## CoAsS (space group Pmn2_1, No. 31), (010) slab, t_film = 13.6 Å
vdW-DF2 results
work function: 4.63 eV

## BaAuO2 (space group P63/mmc), (11-20) surface, 4.2 Å film
DFT (r2SCAN) results
work function: 4.85 eV

## Li2CaGe (space group Fm-3m), (110) surface, 9.3 Å film
r2SCAN+D3(BJ)-ATM results
work function: 3.02 eV

## Cr3Co (space group Cmcm, No. 63), (001) slab, t_film = 8.0 Å
optB88-vdW results
remark: doubtful
work function: 4.78 eV

## Zr2Ti2CrN5 (space group I4/mmm), (110) surface, 8.7 Å film
DFT (r2SCAN) results
work function: 2.49 eV

## SrCuIn3 (space group I4mm, No. 107), (100) slab, t_film = 9.0 Å
DFT (PBEsol) results
work function: 3.65 eV

## Ta3Mo2Rh, (010) slab, parent-cubic {110} orientation, thickness of about 13 Å, with replacement of the outermost molybdenum by tungsten
hybrid DFT (HSE06) results
work function: 4.95 eV

## Hf4BiAsP2 (space group P-6m2, No. 187), (11-20) slab, t_film = 7.5 Å
HISS results
work function: 4.11 eV